Calculated properties

* cubic perovskite barium zirconate, +3% biaxial strain in the (001) plane: GW (G0W0@PBE) calculated band gap Eg 4.29 eV; vs expt.: unstrained BaZrO3 (cubic perovskite, Pm-3m): band gap = 5.3 eV
* EuRhPdAl9 intermetallic [P-6m2]: SevenNet-l3i5 (machine-learned potential) lowest zone-center optical phonon frequency (negative if imaginary) 22.94 cm⁻¹
* lanthanum ruthenium aluminum oxide La2RuAlO6 [P4/mmm]: WC average DOS within approximately ±0.2 eV of the Fermi level 0.358 states/eV per atom, maximum site-projected spin moment 0.000 μB
* tantalum niobium titanium carbide Ta2Nb3TiC6 [Pm], -2.4% uniaxial strain along [010]: PET-OMat-S (machine-learned potential) average volume per atom 11.1 Å3/atom
* rhenium tungsten molybdenum oxide Re2WMoO12 [P4mm]: PBEsol average DOS within approximately ±0.4 eV of the Fermi level 0.161 states/eV per atom
* InGaN2 [P-4m2], +4.5% uniaxial strain along [001], other dimensions held: PBEsol average nearest-neighbor distance ⟨dNN⟩ 2.045 Å, shortest Ga–neighbor distance in the first coordination shell 2.002 Å, maximum distance from Ga to its first-shell neighbors 2.002 Å
* GeMoO4 [Cmmm]: PBE (remark: doubtful: it includes the strain energy of another functional's geometry) E_f -1.64 eV per atom
* Ag2BaGeS4 [I-42m]: PBEsol calculated direct gap Eg,dir 0.934 eV